{"compound": "Be-doped 3C-SiC (F-43m) with 3.12% of the Si sites substituted (1.5×10²¹ cm⁻³)", "system": "non-SOC calculation, ordered array of charge-neutral dopants, undoped r2SCAN cell parameters, dopant point group 3m", "method": "HSE06 on r2SCAN geometries", "remark": "not checked against measurements; another form is close in energy, and other methods may prefer it; its carriers are neither clearly free nor bound; the valence band edge is ill-defined", "calculated mean energy of the second-lowest minority-spin impurity band in the gap (above the valence band edge) [eV]": 1.35, "calculated bottom of the second-lowest minority-spin impurity band in the gap (above the valence band edge) [eV]": 1.07, "calculated top of the second-lowest minority-spin impurity band in the gap (above the valence band edge) [eV]": 1.55, "filling of the second-lowest minority-spin impurity band in the gap [%]": 0.0, "share on Be of the second-lowest minority-spin impurity band in the gap [%]": 8, "share on Be's neighbors of the second-lowest minority-spin impurity band in the gap [%]": 49}